Calculated properties

Formula	Space group	Case	Functional	Remark	top zone-centre optical mode [cm-1]
ordered Mg0.75Hg0.25S0.5Se0.5	R3m	-	DFT-PBEsol	without LO-TO splitting	366
Ga4NP3	Pmm2	-	DFT-r2SCAN	without LO-TO splitting	557
Pb2HgBr4	C2/m	-	rev-vdW-DF2	without LO-TO splitting	122
Sc2SeTe	R-3m	-	DFT-r2SCAN	without LO-TO splitting	245
Zn4BeS5	I-4m2	under biaxial strain of +2.4% in the (001) plane	HISS	without LO-TO splitting	560
inverse perovskite InLa3O	-	pressure: 0.5 GPa	DFT-PBEsol	without LO-TO splitting	359
IrBa2O4	I4/mmm	-	PET-OMat-S (machine-learned potential)	without LO-TO splitting	528
MnP-type PdSi	Pnma	-2% biaxial strain in the (001) plane	DFT-r2SCAN	without LO-TO splitting	390
NbRhIr2	P4/mmm	on the lattice of NbRhCo2	DFT-HSE06	without LO-TO splitting	299
Hf2TaMo3	Cmm2	-	PET-OMAD-S (machine-learned potential)	without LO-TO splitting	229
Sn2CaSe3	Immm	shear strain of +0.75% between the [001] and [010] directions	DFT-r2SCAN	doubtful: the cell may not be fully relaxed; without LO-TO splitting	186
Li3NbO4	I-42m	-	GAM	without LO-TO splitting	779